Computed values

| Formula | Symmetry | System | Method | Result |
|---|---|---|---|---|
| Ti₃W₂Zn | P4/mmm | (110)-oriented surface, slab thickness = 4.5 Å | r2SCAN | density of states within about 0.2 eV of the Fermi level 1.389 states/eV per atom |
| Pd5Ni | R32 | (10-10) surface, 6.7 Å film | PBEsol | density of states within about 0.2 eV of the Fermi level 1.605 states/eV per atom; largest spin moment on one atom 1.030 μB |